Computed values

compound & space group & system & method & remark & result \\
\hline
cassiterite (SnO$_{2}$) & - & C atom occupying an O lattice site (CO), q = -1, 1 unpaired spin & DFT (r2SCAN) & - & distance between C and its nearest Sn neighbour 2.06 Å; C–Sn stretching force constant for the nearest Sn atom 15.3 eV/Å²; carbon–tin separation for the 2nd to 3rd closest neighbouring tin atoms 2.08 Å; bond-stretching force constant between carbon and each of its 2nd to 3rd closest tin atoms 13.7 eV/Å²; distance between C and its nearest O neighbour 2.74 Å; C–O stretching force constant for the nearest O atom 4.0 eV/Å² \\
third activated complex formed as the HF$_{2}$⁻ ion breaks the Si–N bond of SiF$_{3}$-NHSiH$_{3}$ (a cluster mimicking silicon nitride) in aqueous solution & - & 2 further explicit waters, etchant at 1 mol/L, associative path; at this point: Si-O forms and H transfer & B3LYP-D4/C-PCM & - & Si–N distance to the leaving group 1.909 Å; magnitude of the imaginary frequency ν‡ 79 cm^-1; silicon–oxygen separation along the forming bond 3.148 Å; angle between the incoming and leaving groups at the reaction center 87 deg \\
atomic N adsorbed on GaAs(100)-(2×2), ending in As dimers with one H each & - & at an adsorbate coverage of 0.78 per square nanometre & r²SCAN+rVV10 & not checked against measurements; at best metastable, as a reacted form is lower in r2SCAN+rVV10; a bond of the surface opens & adsorption energy, defined as E(adsorbate/surface) − E(surface) − E(free adsorbate) -3.74 eV; adsorption energy relative to ½ N$_{2}$ 1.05 eV \\
4H-SiC & - & Ge–O complex (GeSi–OC), lowest-energy structure taken separately for each charge & hybrid DFT (HSE06) & not checked against measurements & minimum principal component of the elastic dipole tensor, charge state +2, Fermi level at the valence band maximum (positive for expansion) -2.2 eV; middle of the three eigenvalues of the elastic dipole P, charge state q = +2, Fermi level pinned at the VBM, P > 0 for expansion 4.7 eV; highest elastic dipole principal value for the defect with charge +2, Fermi level at the top of the valence band (expansion positive) 4.7 eV \\
cubic Sc$_{2}$O$_{3}$ & Ia$\bar{3}$, No. 206 & N atom occupying an O lattice site (NO), M$_{tot}$ = 1 μ_B at q = +4, M$_{tot}$ = 2 μ_B at q = +3, metastable state at q = +3 & HISS & it has rearranged away from the named sites; one charge is never the lowest (negative U); a lower electronic state was found; such barriers missed their lab check, and real ones can be far lower & non-radiative electron-capture barrier by Marcus theory, starting from charge state +4 0.42 eV; classical h⁺ capture barrier (CCD curve crossing, q$_{initial}$ = +3) 1.62 eV; E$_{b}$ (Marcus), hole capture, q = +3 1.47 eV \\
8-formula-unit perovskite BaZrO$_{3}$ cell containing 1 Mg and 2 Nb in place of Zr atoms & - & most stable configuration found, cell and ions fully relaxed, P4/m symmetry & r²SCAN+rVV10 & not checked against measurements; its symmetry isn't settled & effective coordination number of Mg 5.8; max. Mg displacement from ideal site 0.00 Å; mean Nb–X distance (X = bonded atom) 2.001 Å; min. Nb bond length 1.966 Å; effective coordination number of Nb 6; max. Nb displacement from ideal site 0.00 Å \\
TiSi$_{2}$ growth on the Si-terminated (111) surface of C54-phase TiSi$_{2}$ by thermal ALD (Ti(CH$_{3}$)Cl$_{3}$ first, Si$_{3}$H$_{8}$ second) & - & doses: 10 Pa for 2 s then 100 Pa for 10 s, with 5 s purges & a mean-field microkinetic model on r²SCAN+rVV10//rev-vdW-DF2 (worse than guessing on published processes) & this model missed its lab check; the model has no sink for the precursor's carbon, so any that stays limits growth; saturation is unsure, as dense layers rebuild the surface; no growth of TiSi2, with solid C favoured; that may be false, as this functional puts deposition too far uphill & net Si GPC at 300 °C 0.00 atoms/nm²; net Ti GPC at 300 °C 0.00 atoms/nm²; net Si GPC at 400 °C 0.00 atoms/nm²; net Ti GPC at 400 °C 0.00 atoms/nm² \\
zircon (ZrSiO$_{4}$) & - & C interstitial (C$_\text{i}$) & DD-RSH-CAM & a lower state may be missing; this method missed its lab check & trap level E$_{t}$ − E$_{v}$ (-/2-) 5.54 eV; trap depth E$_{c}$ − E$_{t}$ (-/2-) 2.46 eV \\
acetylacetone (enol) adsorbed on GaN(0001), with H on three in four of the top Ga atoms & - & molecular adsorption, coverage 0.95 nm⁻² & r²SCAN+rVV10 & the slab has an unscreened polarization field; at best metastable, as a reacted form is lower in r2SCAN+rVV10; a bond of the surface opens & shortest O-Ga bond length between adsorbate and surface 1.98 Å; largest Δd(C-O) on adsorption 0.029 Å; largest Δd(O-H) on adsorption -0.023 Å; largest adsorption-induced change in C-C bond length -0.016 Å \\
SiO$_{2}$ on (11$\bar{2}$0)-oriented SiC (4H polytype) & - & C atom (bonded to 1 C at 1.51 Å and 3 Si at 1.96 to 1.99 Å; 1.6 Å from the defect's centre; 5.5 Å into the 4H-SiC from the interface) at a Si vacancy (charge +2; 6.8 Å into the 4H-SiC from the interface) in a stack & r²SCAN ΔSCF on HSE06 geometries & atoms' shifts narrowly missed their lab check; one small model of the interface; atoms move off their sites & C 1s BE shift (reference: mean peak position inside defect-free 4H-SiC) 1.79 eV \\
amorphous indium zinc oxide with an atomic In:Zn ratio of 1:3 & - & O atom (neighbours Zn at 1.89 Å (which has 4 O), Zn at 1.95 Å (4 O), In at 2.09 Å (5 O), Zn at 2.10 Å (5 O)), quenched, defect-free, sample ID 7, 1 eV broadening applied, energy calibrant: measured ZnO peak & r²SCAN with a full core hole & not checked against measurements; a learned potential made the glass & oxygen K-edge photoabsorption cross section at peak 1 of 3 0.88 Mb; O K-edge XAS intensity at the top of peak 2 of 3 (as a cross section) 0.67 Mb; peak absorption cross section σ$_{peak}$ at the oxygen K edge (3rd peak out of 3) 0.37 Mb \\
HfO2 & Pca21 & Co migration by the interstitial mechanism, path: the lowest for long-range travel along one line, charge 0 & hybrid DFT (HSE06) & the supercell may bias an open shell's anisotropy; a loosely converged saddle; not checked against measurements & lowest principal component of the activation elastic dipole tensor, transition state minus the orientation average of the ground state (positive if the crystal expands) -0.3 eV; ΔP$_{2}$ (ΔP$_{1}$ ≤ ΔP$_{2}$ ≤ ΔP$_{3}$), principal values of the saddle-point elastic dipole minus the orientation-averaged ground-state dipole, positive = expansive 6.4 eV; largest principal value of the saddle-point elastic dipole tensor relative to the orientationally averaged ground-state dipole tensor (positive for lattice expansion) 15.9 eV \\